MoSrPO2 [P4/mmm, No. 123], under 4 GPa pressure
functional: DFT-PBEsol
mean atomic volume: 15 Å3/atom

C4H8N10O8 [P-1, No. 2], under 6 GPa pressure
functional: DFT (LDA)
hole eff. mass (directional harmonic avg.): 2.189 mₑ

SnTiS2Se2 [C2/m, No. 12]
functional: PBEsol+DMFT
long-time d-shell moment in the paramagnet (maximum over sites): 0.035 μB
instantaneous d-shell moment (maximum over sites): 1.431 μB
quasiparticle mass renormalization: 1.027

Cu4SrSb4 [I4/m, No. 87]
functional: DFT-HSE06
enthalpy of formation: -0.1 eV per atom

InBi [P4/nmm], +3% biaxial strain in the (100) plane
functional: MACE-MPA-0 (machine-learned potential)
min. optical phonon freq. at Γ (imag. as negative): 31.61 cm-1

Al4Ga2P3As3 [P3m1, No. 156]
functional: MACE-MPA-0 (machine-learned potential)
mean atomic volume: 22 Å3/atom

Mg3Cd3S4Se2 [P3m1], +3% biaxial strain in the (0001) plane
functional: DFT-PBEsol
hole eff. mass (directional harmonic avg.): 0.481 mₑ
ΔE vs. the undeformed cell: 11.15 meV atom⁻¹
avg. in-plane stress (+ = tension): 2.414 GPa

COTe [R3m, No. 160]
functional: rVV10
polycrystalline shear modulus in the Voigt-Reuss-Hill approximation: 5.02 GPa
Hill Young's modulus EH: 12.72 GPa
C11: 12.66 GPa
C12: 5.00 GPa
C13: 2.83 GPa

Ir3Si4 [R-3m, No. 166]
functional: OFR2
remark: doubtful: it includes the strain energy of another functional's geometry
enthalpy of formation: -0.5 eV per atom

ordered GaTe0.25Se0.25S0.5, two-dimensional structure, -1.5% uniaxial strain along the shortest lattice vector
functional: DFT-PBEsol
hole eff. mass (directional harmonic avg.): 0.204 mₑ
ΔE vs. the undeformed cell: 1.730 meV atom⁻¹
uniaxial stress as force per unit width (positive for tension): -1.152 N/m

ordered Mg0.5Zn0.5LaGe [Immm, No. 71]
functional: PET-MAD-S 1.6 (machine-learned potential)
remark: without LO-TO splitting
highest optical phonon frequency at Γ: 242 cm-1

In2Ba [Imma, No. 74]
functional: r²SCAN+rVV10
mean atomic volume: 32 Å3/atom

TiNi2Al [P4/mmm]
functional: DFT-r2SCAN
min. optical phonon freq. at Γ (imag. as negative): 148.9 cm-1

ordered Sn1.5Si1.5C [P3m1, No. 156]
functional: DFT-r2SCAN
enthalpy of formation: 0.3 eV per atom

Al2MoTi3 [Cmmm, No. 65], +1.5% biaxial strain parallel to (100)
functional: DFT-r2SCAN
theoretical E_gap: 0.0 eV

Co5AlSi4 [P4/mmm]
functional: DFT-PBEsol
enthalpy of formation: -0.6 eV per atom

C3H3BrN2O3 [P21/m]
functional: SCAN+rVV10
remark: doubtful: it includes the strain energy of another functional's geometry
enthalpy of formation: -0.1 eV per atom

SnAl7Cu4Ni2 [Pm, No. 6]
functional: MACE-MPA-0 (machine-learned potential)
enthalpy of formation: -0.2 eV per atom

monoclinic CaGe2O5, under 12 GPa pressure
functional: DFT-PBEsol
electron effective mass m*: 0.36 mₑ

Al3Ga2PdHg3 [P-62m, No. 189]
functional: DFT-r2SCAN
mean atomic volume: 19 Å3/atom

NiHf3C [Cmcm, No. 63]
functional: DFT-PBEsol
mean atomic volume: 16 Å3/atom

Fe3NiO6 [Cmmm, No. 65], ε_[001] = -1.5%, uniaxial
functional: DFT-PBEsol
remark: doubtful
ΔE vs. the undeformed cell: 1.593 meV atom⁻¹
tension-positive uniaxial stress: -3.906 GPa

Sn2MoS2Se4 [P3m1, No. 156], under 1.5 GPa pressure
functional: rev-vdW-DF2
density of states within about 0.2 eV of the Fermi energy: 0.220 states/eV per atom

Zn2SiTe4 [I-42m, No. 121]
functional: DFT-PBEsol
remark: without LO-TO splitting
highest optical phonon frequency at Γ: 352 cm-1